| Compound | Symmetry | System | Method | Remark | Result | observed |
|---|---|---|---|---|---|---|
| Ta6Mo | C2/m | (0 0 1) facet, thickness t = 7.2 Å | PET-OMAD-S (machine-learned potential) | - | specific surface energy 2.9 J/m^2 | - |
| β-LiPb | Pm-3m | - | DFT (PBEsol) | - | heat of formation -0.3 eV/atom | formation enthalpy -61.2 kJ/mol, or -0.317 eV/atom (β-brass type, 298 K) |
| Zr3O | P6_322 | - | rSCAN | - | DOS within ~0.4 eV of EF 0.632 states/eV per atom | - |
| rutile TiO2 | - | neutral O vacancy (V_O), 24-site supercell, μ_O at the O-rich limit | DFT (PBEsol) | doubtful: it includes the strain energy of another functional's geometry | E_f 4.9 eV | - |
| InGaBP3 | P3m1 | (11-20) surface, 7.5 Å film | PBE+D3 | - | calculated minimum direct band gap 1.068 eV | - |
| B4N2PAs | P3m1 | - | SevenNet-0 (machine-learned potential) | doubtful: it relaxed to a cell whose proportions differ from the given one's by over 8% | average volume per atom 9 Å³/atom | - |
| GaAl2Sb3 | Imm2 | (0 1 0) facet, thickness t = 13.0 Å | r2SCAN meta-GGA | - | EA 4.1 eV | - |
| ZnPS3 | C2/m | - | rev-vdW-DF2 | - | average volume per atom 20 Å³/atom | - |
| Mg2CdZn2Te5 | Imm2 | - | DFT (PBEsol) | - | average volume per atom 31 Å³/atom | - |
| Nb2CN | P3m1 | - | DFT (PBEsol) | - | heat of formation -0.4 eV/atom | - |
| Fe4Co6AlGa | I4/mmm | - | DFT (PBEsol) | doubtful: it includes the strain energy of another functional's geometry | heat of formation -0.2 eV/atom | - |
| CdZnAl3GaO8 | R3m | - | DFT-LDA | - | effective mass of electrons 0.31 m_0 | - |